tetragonal CoSc3Zn2 in P4/mmm by vdW-DF-cx -> magnetic moment per atom 0.0 μ_B/atom
monoclinic AlCoPt in C2/m by LDA -> magnetic moment per atom 0.3 μ_B/atom
hexagonal vanadium(II) sulfide in P63mc, spins up-up-down-down by SOGGA -> magnetic moment per atom 0.0 μ_B/atom
hexagonal Al3CeFe2 in P6/mmm by PBEsol (remark: doubtful) -> magnetic moment per atom 0.0 μ_B/atom
orthorhombic Co5Ni7 in Cmmm by r2SCAN -> magnetic moment per atom 1.2 μ_B/atom
beta-oxygen in R-3m by r²SCAN+D3(BJ) -> magnetic moment per atom 1.0 μ_B/atom
tetragonal Al5MnPt4 in P4/mmm by LDA -> magnetic moment per atom 0.2 μ_B/atom
trigonal F6InVZn in P312, spins alternating (0001) planes by HSE06 -> magnetic moment per atom 0.0 μ_B/atom